{"formula": "Ba2ZnBi2", "sg": "Ibam", "xc": "r²SCAN with spin–orbit coupling", "remark": "The undoped crystal's own electrons and holes change the coefficient by 10 μV/K or more up to 10²⁰ per cm³ at 300 K, up to 10²⁰ at 600 K and up to 10²⁰ at 900 K, and the second set's often at heavier doping and lower temperature too. Those values hang on the overlap, and on giving electrons and holes the same relaxation time. r2SCAN can close a real gap. HSE06 gives these bands no gap", "300 K intrinsic carrier concentration [cm⁻³]": 5.9e+19, "600 K intrinsic carrier concentration [cm⁻³]": 9e+19, "900 K intrinsic carrier concentration [cm⁻³]": 1.4e+20}